- cubic BaO3Sn (space group Pm-3m, #221): CHGNet 0.3.0 (machine-learned potential) lowest optical-branch frequency at the BZ center (negative for an imaginary mode) 71.93 cm⁻¹
- 2H-CSi, +1.5% biaxial strain in the (0001) plane, other dimensions held: Vashishta (force field) lowest optical-branch frequency at the BZ center (negative for an imaginary mode) 265.6 cm⁻¹
- PbSc2Zn (space group P4/mmm, #123): PBEsol lowest optical-branch frequency at the BZ center (negative for an imaginary mode) 86.25 cm⁻¹
- FeSbAs (space group Pmn21), +1% biaxial strain in the (001) plane: PET-OMAD-S (machine-learned potential) lowest optical-branch frequency at the BZ center (negative for an imaginary mode) 91.58 cm⁻¹